According to DFT (PBEsol), Ga3AlNP3 (Pmm2) (remark: without LO-TO splitting) has an ω_max(Γ) of 495 1/cm.

Experiment gives BeO (bromellite, P63mc) a highest zone-centre phonon of 1097 cm⁻¹ (Raman). According to PET-OMat-S (machine-learned potential), beryllium oxide (Pm3̄n) (remark: without LO-TO splitting) has an ω_max(Γ) of 1002 1/cm.

At the rev-vdW-DF2 level, AlB2N3 (Cm) (remark: without LO-TO splitting) shows an ω_max(Γ) of 1289 1/cm.

Experiment gives SnO2 (rutile, P42/mnm) a highest zone-centre phonon of 776 cm⁻¹ (B2g Raman). According to DFT (PBEsol), SnO2 (P1) (remark: without LO-TO splitting) has an ω_max(Γ) of 835 1/cm.